Simulation summary

tetragonal Li₄OBr₂ (I4/mmm), magnesium substituting for lithium (Mg_{Li}) (10-fold site), 1 out of 36 / rMS-RPBEl / net magnetic moment of the simulation cell (spin only) 1 μB / maximum spin magnetic moment on a single atom 0.103 μB
red lead (Pb₃O₄) / DFT-LDA (remark: doubtful: it includes the strain energy of another functional's geometry) / ΔEf -1.30 eV per atom; vs lab value: formation enthalpy -723.9 kJ/mol (298 K)
orthorhombic Ti₂Ru (Cmcm) / HISS / theoretical bandgap energy 0.00 eV
monoclinic ordered VPtS₀.₅Se₃.₅ (Pm), iodine substituting for selenium (I_{Se}) (site 2 of 7), 1 out of 14 / rVV10 / ΔE_sub -0.17 eV